First-principles data

formula, case, functional, remark, result
"hydrogen-passivated (2×1) reconstruction of the silicon (001) surface, outside the reaction site", "reaction SbH3(g) → SbH2* + H* (dissociative adsorption) at the two atoms of one dimer (bare Si and bare Si), cell cross-section 2.36 nm² parallel to the surface", r²SCAN+rVV10, not checked against measurements, ΔE_ads before reaction (negative if bound) -0.76 eV; E(product) − E(separated reactants) -2.78 eV
amorphous SiO2 surface with an OH density of 4.1 nm⁻², "reaction O-H* + SiMe3(NC4H8) → O-SiMe3* + pyrrolidine (first ligand exchange), cell cross-section 1.45 nm² parallel to the surface", ωB97M-V//r²SCAN+rVV10 with a CCSD(T) cluster correction, not checked against measurements; one patch of a glass that a learned potential made, "ΔE_ads before reaction (negative if bound) -1.16 eV; reaction energy ΔE, separated reactants → separated products -0.98 eV; reaction energy to the adsorbed product state, referenced to the separated reactants, before desorption -1.87 eV; energy needed to release the adsorbed product into the gas phase 0.89 eV"